AlBNAs [P-6m2], +1% biaxial strain in the (0001) plane, other dimensions held / LDA (VWN) / mean electron mass: 0.26 electron masses
Mg3AlGaO6 [No. 160] / DFT-PBE / mean electron mass: 0.33 electron masses
Ba2SrTi3O9 [No. 99], +2.4% biaxial strain in the (001) plane / DFT-PBEsol / mean electron mass: 0.59 electron masses
SiCN2H5BrCl2 [No. 25] / rev-vdW-DF2 / mean electron mass: 0.31 electron masses
ordered Mg0.5Zn0.5S0.75Se0.25 [No. 38], -1% biaxial strain in the (100) plane / PW91 / mean electron mass: 0.20 electron masses
TlSbO3 [No. 148] / DFT (LDA) (remark: doubtful: it relaxed to a cell whose proportions differ from the given one's by over 8%) / mean electron mass: 1.61 electron masses
zinc-blende InP [F-43m] / DFT-PBE / mean electron mass: 0.05 electron masses [measured: electron mass 0.077 m_e (zincblende, 300 K)]
scandium aluminate (ScAlO3) [No. 127] / DFT-PBEsol / mean electron mass: 0.77 electron masses
matlockite (PbFCl), at 2 GPa / DFT-PBE / mean electron mass: 0.41 electron masses
SnPbZr2O6 [Pmm2] / DFT (LDA) / mean electron mass: 0.35 electron masses
Cd5ZnSe6 [No. 146] / DFT (LDA) / mean electron mass: 0.03 electron masses
ordered AlAs0.75P0.25 [No. 215] / DFT (LDA) / mean electron mass: 0.37 electron masses
LiBiO2 [P4mm] / DFT (LDA) / mean electron mass: 0.65 electron masses
SnSi6C7 [R3m] / GFN1-xTB (tight binding) / mean electron mass: 0.74 electron masses
Ba3ZrTi2O9 [No. 38] / DFT-PBE / mean electron mass: 0.84 electron masses
TaSbO5 [No. 6] / DFT-r2SCAN / mean electron mass: 0.47 electron masses
BaSnS2 [P21/c], +1% uniaxial strain along [010] / DFT-PBEsol / mean electron mass: 0.69 electron masses
ordered Hg0.5Zn0.5S [No. 156], +2% biaxial strain in the (11-20) plane, other dimensions held / DFT-PBE / mean electron mass: 0.06 electron masses
KBe2BO3Cl2 [R32] / DFT-PBE / mean electron mass: 0.50 electron masses
ordered ZrSi0.5Ge0.5O4 [No. 47] / DFT-r2SCAN / mean electron mass: 0.42 electron masses
cubic perovskite strontium stannate, +1% uniaxial strain along [111] / DFT-PBE / mean electron mass: 0.17 electron masses
defect chalcopyrite CdGa2Te4 [I-4], -1% biaxial strain in the (100) plane / PW91 / mean electron mass: 0.12 electron masses
hübnerite (manganese tungstate), +4.5% biaxial strain in the (100) plane / r2SCAN+rVV10 (remark: doubtful) / mean electron mass: 2.40 electron masses
Bi2S3, sheet, +2% biaxial strain in its plane / DFT (LDA) / mean electron mass: 0.14 electron masses
ordered Ge0.5Si0.5O2 [No. 13], +2% biaxial strain in the (001) plane / DFT-r2SCAN / mean electron mass: 0.31 electron masses
indium oxide (In2O3) [No. 62] / DFT-PBE (remark: doubtful: the gap is so narrow that the bands may be inverted) / mean electron mass: 0.09 electron masses [measured: In2O3 (Ia-3): electron mass 0.3 m_e (density-of-states)]
MgSn2O3 [No. 156] / revTPSS (remark: doubtful: the gap is so narrow that the bands may be inverted) / mean electron mass: 0.44 electron masses
ordered Sn0.2Si0.3Ge0.5 [No. 5] / GLLB-SC (remark: doubtful) / mean electron mass: 0.27 electron masses
Li3AlH6 [R-3], +2% uniaxial strain along [0001] / DFT-PBEsol / mean electron mass: 0.61 electron masses
Cu8O2SeS [No. 216], -2% biaxial strain in the (001) plane / rev-vdW-DF2 / mean electron mass: 0.19 electron masses
cubic barium titanate, +2% uniaxial strain along [001] / WC / mean electron mass: 0.56 electron masses [measured: BaTiO3 (P4mm): electron mass 6.5 m_e (n-type)]
Al3B3N5As [No. 8] / DFT-PBEsol / mean electron mass: 0.54 electron masses